| formula | case | method | remark | result |
|---|---|---|---|---|
| Mo(NH3)(PF3)3 adsorbed on Mo/N-terminated β-Mo2N(001) | - | rev-vdW-DF2 | this method missed its lab check; some starts fell apart, so it may be short-lived | formation energy (against Mo(s), HF(g), PH3(g), NH3(g) and H2(g)) -8.02 eV |
| interstitial H near the interface of GeO2 on Ge(001) | 0.1 Å into the Ge from interface 2, bonded to 1 O at charge +1, bonded to 1 O at charge -1, Fermi level at the VBM of Ge, against H2 molecules | r2SCAN | one site in one model; not checked against measurements | formation energy (charge +1) 0.17 eV |